wurtzite AlN with Mg on 16.7% of the cation sites and Ta on 8.33% of the cation sites ((0001) film at +2% biaxial strain, one quasi-random Al36Mg8Ta4N48 cell, single domain) was studied in r²SCAN+rVV10 (remark: not checked against measurements), where its elastic constant C11 equals 312 GPa, its elastic constant C12 equals 112 GPa, its elastic constant C13 equals 111 GPa, its elastic constant C33 equals 226 GPa and its elastic constant C44 equals 113 GPa.

Within HSE06, wz-Ga₀.₇₅Sc₀.₂₅N with a cation-site In concentration of 12.5% (stress-free, one quasi-random Ga30Sc12In6N48 cell, single domain) (remark: not checked against measurements) is found to have an elastic constant C11 of 289 GPa, an elastic constant C12 of 134 GPa, an elastic constant C13 of 116 GPa, an elastic constant C33 of 258 GPa and an elastic constant C44 of 78 GPa.

the polar Pca2₁ phase of HfO₂ with 3.12 cat.% Ca and compensating vacancies on 1.56% of O sites ((111) film at 0% biaxial strain, one quasi-random Hf31CaO63 cell, single domain, axis 1 the long one and 3 along the polarization as counted from fluorite) was studied in r²SCAN (remark: not checked against measurements), where its elastic constant C11 equals 372 GPa, its elastic constant C22 equals 399 GPa, its elastic constant C33 equals 398 GPa, its elastic constant C23 equals 130 GPa, its elastic constant C13 equals 111 GPa and its elastic constant C12 equals 143 GPa.

Y- and F-doped o-ZrO₂ (Pca2₁), Y on 6.25% of cation sites and F on 3.12% of anion sites (stress-free, one quasi-random Zr30Y2O62F2 cell, single domain, axis 1 the long one and 3 along the polarization as counted from fluorite) was studied in r²SCAN+rVV10 (remark: not checked against measurements), where its elastic constant C11 equals 363 GPa, its elastic constant C22 equals 376 GPa, its elastic constant C33 equals 366 GPa, its elastic constant C23 equals 125 GPa, its elastic constant C13 equals 108 GPa and its elastic constant C12 equals 143 GPa.

wurtzite GaN with Gd on 33.3% of the cation sites ((0001) film at +2% biaxial strain, one quasi-random Ga32Gd16N48 cell, single domain) was studied in r²SCAN+rVV10 (remark: not checked against measurements), where its elastic constant C11 equals 213 GPa, its elastic constant C12 equals 112 GPa, its elastic constant C13 equals 106 GPa, its elastic constant C33 equals 211 GPa and its elastic constant C44 equals 66 GPa.

Within r²SCAN+rVV10, the polar Pca2₁ phase of HfO₂ with 18.8 cat.% In and compensating vacancies on 4.69% of O sites (stress-free, one quasi-random Hf26In6O61 cell, single domain, axis 1 the long one and 3 along the polarization as counted from fluorite) (remark: not checked against measurements) is found to have an elastic constant C11 of 338 GPa, an elastic constant C22 of 382 GPa, an elastic constant C33 of 394 GPa, an elastic constant C23 of 133 GPa, an elastic constant C13 of 106 GPa and an elastic constant C12 of 130 GPa.

wurtzite-type Al₀.₇₅Sc₀.₂₅N containing Ge at 12.5% of cation sites and charge-balancing cation vacancies at 4.17% of cation sites (stress-free, one quasi-random Al28Sc12Ge6N48 cell, single domain) was studied in r²SCAN (remark: not checked against measurements), where its elastic constant C11 equals 304 GPa, its elastic constant C12 equals 132 GPa, its elastic constant C13 equals 105 GPa, its elastic constant C33 equals 241 GPa and its elastic constant C44 equals 95 GPa.

Within GGA-PBEsol, Si-doped polar orthorhombic Hf₀.₅Zr₀.₅O₂ (Pca2₁) with Si on 6.25% of cation sites ((111) film at -2% biaxial strain, one quasi-random Hf15Zr15Si2O64 cell, single domain, axis 1 the long one and 3 along the polarization as counted from fluorite) (remark: not checked against measurements) is found to have an elastic constant C11 of 327 GPa, an elastic constant C22 of 382 GPa, an elastic constant C33 of 375 GPa, an elastic constant C23 of 141 GPa, an elastic constant C13 of 112 GPa and an elastic constant C12 of 143 GPa.